Computed values

According to r2SCAN+rVV10, perovskite-phase SrTiO3 with Ba occupying 1 of the Sr sites in 4 formula units ((001) film clamped to the lattice of SrVO3, space group Cmm2, pseudocubic axes a ≤ b) (remark: not checked against measurements; for one orientation of the dopants; the cell is polar, so this may be a frozen ferroelectric's response; omits the quantum motion that keeps real SrTiO3 non-polar; includes local shifts around the defects) has an ionic contribution to the polarization based on formal charges of 25.7 μC/cm2. According to r2SCAN on HSE06 geometries, O substituting for N in cubic BN (boron nitride) (No. 216) (charge 0, spin 1/2, about Td symmetry, nucleus: N with 4 B at 1.56 to 1.57 Å, 3.88 Å from the atom with the most spin, mean of 12 alike) (remark: this charge is never the stable one; may not be the lowest state of this charge; not fully relaxed; the cell is far too small for this state) has a ¹⁴N NQCC of 0.05 MHz and a Voronoi spin population of the atom of 0.004 electrons. At the r2SCAN on r2SCAN+rVV10 geometries level, a C atom (bonded to H and 2 C, and to Cu of the surface; one of 3 alike) of intact adsorbed pyridine on bare Cu(100) (coverage 0.99 per nm²) shows a ground-state partial charge on C from Bader analysis of -0.04 e, a Bader charge on core-ionised C, counting the hole's positive charge of -1.27 e, a ΔN_Bader of the adsorbate (core-hole state minus ground state, overestimates charge transfer) of 0.98 and a full span of initial-state C 1s XPS shifts within the set of like atoms (highest − lowest) of 0.08 eV. At the r2SCAN with semicore states level, an O atom (bonded to 3 Ga at 1.87 to 1.90 Å) in amorphous InGaZnO4 of low density (4.75 g/cm³) (defect-free, quenched sample 6) (remark: such values missed their lab check; a learned potential made the glass) shows a ¹⁷O C_Q of 5.80 MHz. According to HSE06 on r2SCAN geometries, a Zn atom (bonded to 5 O at 1.95 to 2.31 Å) in amorphous In-Ga-Zn oxide (In:Ga:Zn = 1:3:6) (defect-free, quenched sample 2) (remark: such values missed their lab check; a learned potential made the glass; the sign means little, as η is near 1) has a ⁶⁷Zn quadrupole coupling C_Q (eQV_zz/h) of -11.7 MHz. At the r2SCAN+rVV10 level, one Mo atom on free-standing monolayer 1H-MoS2 with two S vacancies, one in each face and as close as they can be, at 4% biaxial tension (remark: not checked against measurements; assumes that the spin changes freely; leaving the opening costs more) shows a trans-sheet penetration energy barrier measured from the as-landed position of 1.29 eV and an activation energy for penetration of the sheet from its lowest-energy site of 1.37 eV. According to r2SCAN, the R3m phase of InGaZnO4 with silicon impurities occupying 6.25% of the indium lattice sites (7.7×10²⁰ per cm³) (Ga and Zn ordered into separate layers, periodic impurities in the neutral charge state, lattice vectors from r2SCAN before doping, SOC off) (remark: not checked against measurements) has a Fermi level relative to the conduction band minimum in the rigid-band model of the undoped host with the same number of electrons of 1.000 eV and a Fermi-level density of states N(E_F) for the same number of electrons in rigid host bands of 1.5e+21 per eV per cm³. According to r2SCAN-D4//ωB97X-D3(BJ), the gas-phase dissociation Ge(dmamp) → Ge + dmamp (dmamp: 1-dimethylamino-2-methyl-2-propoxo) (remark: not checked against measurements; an atom's spin-orbit lowering may be too small) has a bond dissociation energy at 0 K of 4.07 eV. At the ωB97M-V//ωB97X-D3(BJ) level, electron ionization of gaseous TiF3(OH) with neutral loss of TiF3 to leave OH⁺ and 2 free electrons (remark: not checked against measurements) shows a thermodynamic threshold (T = 0 K) of 17.41 eV. According to PBEsol on r2SCAN geometries, dissolved In in TiAl3 (I4/mmm) (rich limits set by the pure elements or spontaneous vacancies, ignoring other compounds) (remark: the same calculation in r2SCAN missed its lab check; this route is in doubt) has a Q (V_Al mechanism, equilibrium, Ti-rich, from the most stable site) of 2.62 eV and an equilibrium activation energy for diffusion by the Al vacancy mechanism, relative to its most stable site (Al-rich limit) of 3.16 eV. At the r2SCAN on r2SCAN+rVV10 geometries level, an N atom (bonded to 2 H and C, and to Si of the surface) of intact adsorbed tBuNH2 on clean Si-Co-Si trilayer-terminated CoSi2(111) (adsorption density 0.91 nm⁻²) shows a ground-state partial charge on N from Bader analysis of -1.37 e, a Bader charge on core-ionised N, counting the hole's positive charge of -1.36 e and a ΔN_Bader of the adsorbate (core-hole state minus ground state, overestimates charge transfer) of 0.36. According to RPBE//rev-vdW-DF2, the elementary step SiN(CH3)2* → N(CH3)2* + Si* on the Si-terminated (110) surface of Mo5Si3 has an activation barrier relative to the adsorbed reactant of 1.50 eV. According to rev-vdW-DF2//r2SCAN+rVV10, the etch step (*Si)3Si• + CF3I(g) → (*Si)3SiI + CF3(g) (the dangling bond taking I from CF3I) on F-terminated Si(111) with one F per top-layer Si atom (1.15 nm^2 surface supercell) (remark: r2SCAN+rVV10 missed its lab check on barriers; no saddle was found; semilocal DFT tends to lower or remove radicals' barriers; the barrier from the intact adsorbed state is unknown) has an overall activation energy with desorption included, taken as the largest climb from any state to a later one of 0.12 eV. According to r2SCAN-D4//ωB97X-D3(BJ), the gas-phase dissociation BMe2(OAc) → BMe2 + OAc (remark: not checked against measurements) has a bond dissociation energy at 0 K of 5.22 eV. According to HSE06, Sb substituting for Si in quartz (silica) (No. 154) (charge 0, spin 1/2, about C1 symmetry, nucleus: Si with 4 O at 1.61 to 1.62 Å, 3.34 Å from the atom with the most spin) has a Voronoi spin population of the atom of 0.003 electrons, an atomic s spin population ρ_s (PAW sphere) of 0.002 electrons, a p-orbital spin population in the atom's PAW sphere of 0.002 electrons and a d-projected spin magnetization within the atom's PAW sphere of 0.001 electrons. According to rev-vdW-DF2, an atomic fluorine overlayer on the silicon-terminated (210) face of TiSi (unit cell with b < c < a) (cell cross-section 0.97 nm^2) has a φ (coverage 1.0 nm⁻²) of 5.04 eV, a mean Bader partial charge summed over each adsorbate, at 1.0 adsorbates per square nanometer of -0.64 e, a φ (coverage 4.1 nm⁻²) of 6.20 eV and a mean Bader partial charge summed over each adsorbate, at 4.1 adsorbates per square nanometer of -0.62 e. At the ωB97M-V/C-PCM//B3LYP-D4 level, the reaction Si(OH)3(CH2NH2) + H2O → CH3(NH2) + Si(OH)4 in aqueous solution (1 molar in pure water, molecules treated as undissociated, explicit solvent omitted) (remark: checked against only a few measurements) shows a reaction Gibbs energy Δ_rG at 25 °C of -118.8 kJ mol⁻¹. At the r2SCAN+rVV10 level, the reaction N-H* + Ge2H6 → N-GeH2(GeH3)* + H2 on amorphous Si3N4 with 4.3 NH2 and 4.3 NH per nm² (1.16 nm² cell) (remark: this method missed its lab check on barriers; its edge-sharing tetrahedra may be unusually reactive; one patch of a glass that a learned potential made; the slab has a lower form) shows a reaction barrier from the adsorbed state of 1.93 eV and a ΔE‡ relative to the separated reactants of 1.43 eV. According to RPBE, a single Ru adatom on the Co_0.75Sb_0.25 top layer of Co(0001) (remark: the same calculation in r2SCAN+rVV10 missed its lab check on metal adatoms; the added element's arrangement is assumed; one such structure, met by chance) has an E_ads (free-atom reference) after it has entered or rearranged the surface of -5.521 eV. According to r2SCAN+rVV10, polar orthorhombic (Pca21) HfO2 with Si on 6.25% of the cation sites (stress-free, one quasi-random Hf30Si2O64 cell) has a volumetric mass density of 10.129 g cm⁻³ and an effective frequency of the polar phonons of 292 1/cm. At the r2SCAN+rVV10 + harmonic transition-state theory on rescaled r2SCAN geometries and vibrations level, O interstitial migration in hexagonal Ti5Si3 (pentatitanium trisilicide) (No. 193) (along the [001] axis of most rapid transport, exposed to H2O and H2 at 1 bar each, treated as a dilute solid solution with no compound precipitation) (remark: not checked against measurements; beyond the dilute limit, so only a formal value) shows a base-10 logarithm of the permeability in atoms per meter per second at 100 °C of 31.9, a base-10 logarithm of the permeability in atoms per meter per second at 400 °C of 26.4 and a base-10 logarithm of the permeability in atoms per meter per second at 800 °C of 24.0. At the r2SCAN+rVV10 level, one Zn atom on free-standing pristine graphene (where it lands, in a periodic sheet of 72 atoms) shows a work function on the adatom side of the sheet of 4.34 eV. At the transition-state theory on ωB97M(2)//PBE0-D3(BJ) with Lindemann falloff level, the gas-phase reaction Al(CH3CH(CH2)CH3)2(Me-amd) → Al(CH3CH(CH2)CH2)(Me-amd) + CH3CH(CH3)CH3 (Me-amd: N,N'-dimethylacetamidinate) (remark: the same calculation in ωB97M-V missed its lab check on main-group rates) shows a base-10 logarithm of the reaction rate constant in s⁻¹ at 300 °C in N2 at 100 Pa of -10.3. At the r2SCAN+rVV10 level, an unsupported (110) nanosheet comprising 8 cationic layers of orthorhombic Pca21-HfO2 (polar axis: c, adsorbed HF: 1 per face, cell area: 36 Å²) (remark: the same calculation in HSE06 missed its lab check; sensitive to the arrangement of H; the k-mesh can miss a band edge) shows a bulk-referenced ionization potential (average of the two surfaces) of 7.65 eV.